First-principles data

Si(111), with one OH on each top Si atom, ordered monolayer of the aminosilane C14H16F17NSi (O-H* + R-SiMe2(NMe2) → O-SiMe2R* + HNMe2, R = 1H,1H,2H,2H-perfluorodecyl), 2.23 molecules per nm², 2 per cell by rev-vdW-DF2 (remark: this kind of calculation missed its lab check; such tilts were far too large) => average tail tilt angle from the surface normal 51 °
bare Ru(10-10), ordered monolayer of the amine C12H27N (R-NH2 → RNH2*, R = dodecyl), 3.49 molecules per nm², 2 per cell by rev-vdW-DF2 (remark: this kind of calculation missed its lab check; such tilts were far too large) => average tail tilt angle from the surface normal 53.5 °
adsorbate-free TiN(100), ordered monolayer of the carboxylic acid C7HF5O2 (R-COOH → RCOO* + ½ H2, R = pentafluorophenyl), 3.2 molecules per nm², 2 per cell by rev-vdW-DF2 (remark: this kind of calculation missed its lab check; such tilts were far too large) => average tail tilt angle from the surface normal 41.5 °
adsorbate-free MgO(100), ordered monolayer of the phosphonic acid C4H11O3P (R-PO(OH)2 → RPO3H* + H*, R = butyl, H* on a surface anion), 3.25 molecules per nm², 2 per cell by rev-vdW-DF2 (remark: this kind of calculation missed its lab check; such tilts were far too large) => average tail tilt angle from the surface normal 64.5 °
adsorbate-free GaN(10-10), ordered monolayer of the phosphonic acid C11H23O3P (R-PO(OH)2 → RPO3H* + H*, R = undec-10-enyl, H* on a surface anion), 2.43 molecules per nm², 2 per cell by rev-vdW-DF2 (remark: this kind of calculation missed its lab check; such tilts were far too large; protons moved, so the layer isn't quite the equation's product) => average tail tilt angle from the surface normal 63.5 °
bare Mo(110), ordered monolayer of C6H6O (R-OH → RO* + ½ H2, R = phenyl), 4.77 molecules per nm², 2 per cell by rev-vdW-DF2 (remark: this kind of calculation missed its lab check; such tilts were far too large) => average tail tilt angle from the surface normal 9 °
adsorbate-free ZrN(100), ordered monolayer of the amine C6H7N (R-NH2 → RNH2*, R = phenyl), 4.77 molecules per nm², 2 per cell by rev-vdW-DF2 (remark: this kind of calculation missed its lab check; such tilts were far too large) => average tail tilt angle from the surface normal 31 °